Simulation summary

optB88-vdW//r²SCAN+rVV10 gives RuO4 adsorbed on a full inhibitor layer of (dimethylamino)dimethyl(octyl)silane (bound by SiMe2(nOct)(NMe2) + H* → SiC10H23* + C2H7N; 2.8 per nm²) on amorphous SiO2 with 4.1 OH per nm² (1.45 nm² cell) (remark: not checked against measurements; one patch of a glass that a learned potential made; the slab has a lower form) a ΔE_ads for the molecularly adsorbed state (negative = stable) of -0.68 eV.
r²SCAN+rVV10 gives the reaction [C6H6N]* + Hf(NO3)4 → NO3* + [C6H6N]Hf(NO3)3 at a full inhibitor layer of aniline (bound by aniline + OH* → C6H6N* + H2O; 4.2 per nm²) on amorphous HfO2 surface with an OH density of 6.7 nm⁻² (simulation cell cross-section 1.19 nm²) (remark: not checked against measurements; from a constrained structure, not a true saddle; one patch of a glass that a learned potential made; the true top may be higher) an ETS relative to the separated reactants of 0.92 eV.
rev-vdW-DF2//r²SCAN+rVV10 gives H2 adsorbed on a full inhibitor layer of 1,2,4-triazole (bound by triazole → C2H2N3* + ½ H2; 5.6 per nm²) on clean TiN(100) (simulation cell cross-section 1.78 nm²) (remark: r2SCAN+rVV10 missed its lab check on layers' densities and losses) a ΔE_ads for the molecularly adsorbed state (negative = stable) of -0.06 eV.